Simulation summary

[DFT (r2SCAN)] PuGa4 (space group Imma): width of hyperbolic range = 0.00 eV, mean interband ε2 from 800 to 2500 nm = 67
[DFT (r2SCAN)] Sr2RhAgN (space group P4/mmm): width of hyperbolic range = 0.33 eV, mean interband ε2 from 800 to 2500 nm = 9.1